crystal & symmetry & case & lab value & functional & remark & result \\
\hline
SrBi2O6 & P-31m & ruthenium substituting for bismuth, 1 in 6 & undoped SrBi2O6 (P-31m): optical gap = 1.93 eV (diffuse reflectance) & AM05 & doubtful & calculated maximum bandgap in the neighbourhood of the Fermi energy 0.619 eV \\
In2PSb & C2 & (100) surface, 10.9 Å film & - & PET-OMat-S+D3(BJ) (machine-learned potential) & - & surface energy γ 0.61 J m⁻² \\
ordered Cd0.2Zn0.8O(100) surface & I-4 & 3.7 Å film & - & HSE03 & - & ionisation energy 6.90 eV \\
Zr2VCu3 & R-3m & - & - & AM05 & - & density of states within about 0.4 eV of the Fermi energy 1.101 states/eV per atom; spin polarization ratio near the Fermi energy 0.44 %; maximum site-projected spin moment 0.549 μ_B \\
Sr2CdO3 & P-3m1 & - & - & HSE06 & - & cell length a 3.557 angstrom; c-axis length 8.513 angstrom; volumetric mass density 5.976 g/cc; mean nearest-neighbour (NN) spacing 2.477 angstrom; minimum nearest-neighbour distance 2.426 angstrom \\
CaAg2SiSe4 & I222 & (100) surface, 10.6 Å film & - & r²SCAN+D3(BJ) & - & CBM depth below vacuum 4.25 eV \\
BaYCu2Ge2 & P-3m1 & neutral oxygen at an interstitial site, 24-atom cell & - & r2SCAN & - & density of states within about 0.4 eV of the Fermi energy 0.347 states/eV per atom \\
CaRu2Zn2B & P4/mmm & - & - & HSEsol & - & density of states within about 0.4 eV of the Fermi energy 0.391 states/eV per atom \\